First-principles data

We ran r2SCAN+rVV10 on the band of the Hf-O stretch of OH bonded to two Hf (the higher in wavenumber of 2 such; 2 modes per cell) at the reacting site after the step O-HfCl3* + H2O → O-HfCl2(OH)* + HCl (earlier: HfCl4 binds at O-H and loses Cl as HCl) on amorphous HfO2 surface with 6.7 OH groups per nm² (cell covering 1.2 square nanometres) (remark: one small patch, and a learned potential made the glass; the product may have lower forms) and found that its average length of the stretching bonds is 2.099 Å and its longitudinal interatomic force constant (Cartesian IFC) of the bond is 9.4 eV/Å².
When B1-phase ZnO with La occupying 8.33% of the cation sites and 4.17% of the cation sites vacant for charge compensation (fully relaxed Zn42La4O48 supercell, one special quasi-random structure) is calculated with HSE06 on r2SCAN+rVV10 geometries (remark: the same calculation in r2SCAN+rVV10 missed its lab check), the relative energy with respect to the wurtzite phase is 215.1 meV per formula unit.